Simulation summary

crystal, functional, remark, adatom migration barrier for hopping in the most favourable direction [eV], hopping barrier in the direction with the second-lowest diffusion barrier [eV]
a single Mo adatom on Ru(10-10), RPBE, the same calculation in r2SCAN+rVV10 missed its lab check on barriers; the slab's magnetism may be an artefact, 0.387, 0.993